{"compound": "BeO2H2(101) [P212121]/FeBO3(0001) [R-3c] interface", "method": "r2SCAN+rVV10", "work of separation [J/m²]": 1.10, "shortest distance across [Å]": 1.75, "interface dipole [eV]": -0.20}
{"compound": "substitutional As at the SiO2/Si(001) interface, Si site, rough interface model", "system": "1.69×10¹⁴ per cm²", "method": "r²SCAN", "remark": "another sort of site lies lower; a nearly equal site gives another shift; an idealized interface; this method failed its lab check", "segregation energy (from the interior of Si) [eV]": -0.01}